| Compound | Symmetry | Theory | Result |
|---|---|---|---|
| KTcBrCl6 | C2 | r²SCAN+rVV10 | quadrupole coupling size (Tc) 25.1 MHz; highest NQR line (Tc) 4.19 MHz; field gradient Vzz (Br) 129 ×10²¹ V/m²; field gradient's asymmetry (Br) 0.02; quadrupole coupling size (Br) 965 MHz; highest NQR line (Br) 482 MHz |
| Sr3CeTh2As6 | C2/m | r²SCAN+rVV10 | electrons per atom (filled shells, As 4s) 1.6; band centre from the valence band top (filled shells, As 4s) -9.34 eV; electrons per atom (filled shells, As 4p) 4.1; band centre from the valence band top (filled shells, As 4p) -1.31 eV |
| TiRhIr2 | P4/mmm | r²SCAN | mean Bader charge (Ti) 1.62 e; mean Bader charge (Rh) -0.32 e; mean Bader charge (Ir) -0.65 e |
| Hf9Mo4S | P63/mmc | r²SCAN | mean Bader charge (Hf) 0.78 e; mean Bader charge (Mo) -1.32 e; mean Bader charge (S) -1.75 e |
| Ti3Ta | Cmcm | r²SCAN | interband ε2 (3 eV) 19; interband ε2 (5 eV) 9.4 |
| Y3MgO | Pm-3m | r²SCAN | calculated band gap 0.0 eV |
| Hf2ON2 | P1 | r²SCAN shifted to the HSE06 gap | onset of direct absorption at 1 per μm 3.77 eV; calculated onset above band gap 0.62 eV; onset of direct absorption at 10 per μm 4.20 eV; direct absorption at 589 nm 0.00 per μm; efficiency of an ideal solar cell 0.5 μm thick by direct absorption 1.0 % |
| WRh4Zn3 | P4/mmm | r²SCAN | elastic constant (C11) 348 GPa; elastic constant (C12) 122 GPa; elastic constant (C13) 198 GPa; elastic constant (C33) 266 GPa; elastic constant (C44) 107 GPa; elastic constant (C66) 65.4 GPa |
| C6H5CuOS | P212121 | r²SCAN+rVV10 shifted to the HSE06 gap | refractive index at 589 nm (along a) 1.98; refractive index at 589 nm (along b) 2.06; refractive index at 589 nm (along c) 2.22 |
| Cs2IrCl5F | I4mm | r²SCAN+rVV10 | volume 28 Å³ per atom |
| Rh7In | Fm-3m | r²SCAN | shear modulus 126 GPa; Young's modulus 324 GPa; Poisson ratio 0.28; density 12.1 g/cm³; hydrostatic bulk modulus 248 GPa; universal anisotropy index 0.47 |
| Mn2TaAl | P4/mmm | r²SCAN | mean Bader basin volume (Mn) 15.0 Å³; mean Bader basin volume (Ta) 16.4 Å³; mean Bader basin volume (Al) 13.0 Å³ |
| Hf3Co2Ir | P4/mmm | r²SCAN | volume 16 Å³ per atom |
| Na2Zn(SeO4)2·2H2O | P-1 | r²SCAN shifted to the HSE06 gap | refractive index at long wavelengths 1.66; electronic permittivity 2.76; refractive index at 589 nm 1.68; birefringence at long wavelengths 0.025; birefringence at 589 nm 0.025; Abbe number 55 |
| NiPdO3 | Imm2 | r²SCAN+U | elastic constant (C44) 23.7 GPa; elastic constant (C55) 68.3 GPa; elastic constant (C66) 68.3 GPa |
| Sr3CaAu6Sn4 | R-3m | r²SCAN | states at Fermi level with spin-orbit coupling 0.36 per eV per atom |